Computed values

Ca₄Mn₃O₇ (space group R3̄m); r²SCAN+U; largest atomic moment 4.32 μB; magnetisation 0.00 T; lead of parallel spins over the best other order -8 meV per magnetic atom
Li₂Co₄O₅ (space group I4̄m2); r2SCAN meta-GGA; largest atomic moment 2.31 μB; magnetisation 0.00 T; lead of parallel spins over the best other order -118 meV per magnetic atom
BaGdAu₂Ge₂ (space group P3̄m1); r2SCAN meta-GGA; largest atomic moment 7.04 μB; magnetisation 0.00 T; size of the spin polarisation at Fermi level 0.0 %; lead of parallel spins over the best other order -6 meV per magnetic atom
Ca₂CoGaO₅ (space group C2); r2SCAN meta-GGA; largest atomic moment 2.80 μB; magnetisation 0.22 T; lead of parallel spins over the best other order 4 meV per magnetic atom
VCoB₂ (space group Amm2); r2SCAN meta-GGA (remark: the magnetic order is undecided); largest atomic moment 1.06 μB; magnetisation 0.52 T; size of the spin polarisation at Fermi level 11 %; lead of parallel spins over the best other order 1.7 meV per magnetic atom
PaUO₅ (space group Ima2); r²SCAN+rVV10 (remark: the magnetic order is undecided); largest atomic moment 0.86 μB; magnetisation 0.14 T; lead of parallel spins over the best other order 0.0 meV per magnetic atom
Fe(SeO4)F (space group C2/c); r²SCAN+U; largest atomic moment 4.04 μB; magnetisation 0.00 T; lead of parallel spins over the best other order -60 meV per magnetic atom
Na5CrCl8 (space group Cmmm); r²SCAN+U+rVV10 (remark: the magnetic order is undecided); largest atomic moment 2.76 μB; magnetisation 0.11 T; lead of parallel spins over the best other order 0.0 meV per magnetic atom
LiCoP₃O₉ (space group P2₁2₁2₁); r²SCAN+U (remark: the magnetic order is undecided); largest atomic moment 2.65 μB; magnetisation 0.23 T
MnHg₇O₂ (space group C2/m); r2SCAN meta-GGA; largest atomic moment 2.97 μB; magnetisation 0.00 T; size of the spin polarisation at Fermi level 0.0 %; lead of parallel spins over the best other order -12 meV per magnetic atom
La2MnVO6 (space group P21/c); r²SCAN+U (remark: the magnetic order is undecided); largest atomic moment 4.11 μB; magnetisation 0.56 T; lead of parallel spins over the best other order 0.0 meV per magnetic atom
V₂O₂(OH)₃ (space group Cm); r2SCAN meta-GGA; largest atomic moment 1.29 μB; lead of parallel spins over the best other order -8.3 meV per magnetic atom
Cu₃V₂F₁₂ (space group P1̄); r²SCAN+U; largest atomic moment 1.29 μB; magnetisation 0.06 T; size of the spin polarisation at Fermi level 100 %
Pb₂FeO₃Cl (space group P2/m); PBE+U; largest atomic moment 3.69 μB; magnetisation 0.00 T; lead of parallel spins over the best other order -207 meV per magnetic atom
potassium vanadium trifluoride (KVF₃) (space group Pm3̄m); DFT (PBE); largest atomic moment 2.20 μB; magnetisation 0.00 T; lead of parallel spins over the best other order -57 meV per magnetic atom
NaBaCoFeO₄ (space group Pc); r2SCAN meta-GGA; largest atomic moment 3.47 μB; magnetisation 0.00 T; lead of parallel spins over the best other order -186 meV per magnetic atom
GdRhP (space group I41md); r2SCAN meta-GGA (remark: the magnetic order is undecided); largest atomic moment 7.05 μB; magnetisation 0.00 T; size of the spin polarisation at Fermi level 0.0 %; lead of parallel spins over the best other order -1 meV per magnetic atom
Rh₂VAl (space group Fm3̄m); DFT (PBE); largest atomic moment 1.13 μB; magnetisation 0.34 T; size of the spin polarisation at Fermi level 70 %; lead of parallel spins over the best other order 21 meV per magnetic atom
NiV₂Se₄ (space group C2/m); r2SCAN meta-GGA; largest atomic moment 1.83 μB; magnetisation 0.00 T; size of the spin polarisation at Fermi level 0.0 %; lead of parallel spins over the best other order -20 meV per magnetic atom
platinum(IV) iodide (PtI₄) (space group Fdd2); r²SCAN+rVV10 (remark: the magnetic order is undecided); largest atomic moment 0.10 μB; magnetisation 0.03 T; size of the spin polarisation at Fermi level 28 %; lead of parallel spins over the best other order 1.9 meV per magnetic atom
Ag₂P₂O₇ (space group C2/m); r2SCAN meta-GGA; largest atomic moment 0.44 μB; magnetisation 0.00 T; lead of parallel spins over the best other order -54 meV per magnetic atom
Mn₃AuO₆ (space group P2/m); r²SCAN+U; largest atomic moment 3.34 μB; magnetisation 0.96 T; size of the spin polarisation at Fermi level 39 %; lead of parallel spins over the best other order 19 meV per magnetic atom
chromium borate (CrBO₃) (space group C2/c); DFT (PBE); largest atomic moment 2.29 μB; magnetisation 0.00 T; lead of parallel spins over the best other order -64 meV per magnetic atom
SrMn₂P₂ (space group P3̄m1); DFT (PBE); largest atomic moment 3.04 μB; magnetisation 0.00 T; size of the spin polarisation at Fermi level 0.0 %; lead of parallel spins over the best other order -134 meV per magnetic atom